{"formula": "Zn8Ru3Y3", "sg": "C2/m, monoclinic", "case": "neutral native Ru interstitial (Ru_{i}), 28-atom cell", "xc": "r2SCAN", "average DOS within approximately ±0.4 eV of the Fermi level [states/eV per atom]": 0.558}
{"formula": "Al3Ga4P7", "sg": "I-4m2, tetragonal", "xc": "HSE06", "calculated max. energy gap near EF [eV]": 2.313, "calculated E_LUMO − E_HOMO [eV]": 2.313}
{"formula": "rutile GeO2", "sg": "P42/mnm", "case": "Li substituting for Ge, 1 in 8", "xc": "PBEsol", "remark": "doubtful: the moment doesn't fit the electron count, so bands are partly filled on this k-mesh", "total spin moment ms of the cell [Bohr magnetons]": 2.651, "maximum site-projected spin moment [Bohr magnetons]": 0.318}
{"formula": "Ru4VGe3", "sg": "I4/mmm, tetragonal", "case": "neutral Ru-site vacancy (v_{Ru}), 32-atom cell", "xc": "PBEsol", "average DOS within approximately ±0.4 eV of the Fermi level [states/eV per atom]": 0.558, "electron spin polarization in an energy window around EF [%]": 18.68, "total spin moment ms of the cell [Bohr magnetons]": 0.993, "maximum site-projected spin moment [Bohr magnetons]": 0.508}
{"formula": "Ti2ZrHf2S10", "sg": "C2/m, monoclinic", "xc": "SevenNet-0+D3(BJ) (machine-learned potential)", "remark": "without LO-TO splitting", "highest optical phonon frequency at Γ [cm^-1]": 340}
{"formula": "InAl3La4O4", "sg": "I4mm, tetragonal", "xc": "N12", "average DOS within approximately ±0.4 eV of the Fermi level [states/eV per atom]": 0.456, "ΔE_mix vs. P4/nmm LaInO and P4/nmm LaAlO [meV per atom]": 5.840}
{"formula": "MnGaGe", "sg": "I4/mmm", "case": "(001) surface, 17.2 Å film", "xc": "PBEsol+DMFT", "calculated electronic band gap [eV]": 0.00}
{"formula": "Zn6MgO7", "sg": "R3m, rhombohedral", "xc": "r2SCAN", "formation energy per atom [eV atom⁻¹]": -1.80}
{"formula": "(100)-oriented AlZn3Ca surface", "sg": "I4mm, tetragonal", "case": "6.2 Å film", "xc": "SOGGA", "remark": "doubtful: it includes the strain energy of another functional's geometry", "surface energy σ [J/m^2]": 1.11}
{"formula": "double perovskite NiMnIn2O6", "xc": "PBEsol+DMFT", "largest screened d-shell local moment in the paramagnetic phase [Bohr magnetons]": 2.968, "max. instantaneous d moment [Bohr magnetons]": 3.149}
{"formula": "CuPtRhNb", "sg": "I-4m2, tetragonal", "xc": "r2SCAN", "cell parameter a [Å]": 3.934, "lattice constant c [Å]": 7.481, "ρ_calc [g/cm^3]": 13.04, "mean distance to the closest neighbouring atom [Å]": 2.714, "smallest interatomic separation [Å]": 2.714}
{"formula": "(101)-oriented Sn4PtIr surface", "sg": "P4/mmm, tetragonal", "case": "14.8 Å film", "xc": "r2SCAN+rVV10", "surface energy σ [J/m^2]": 0.91}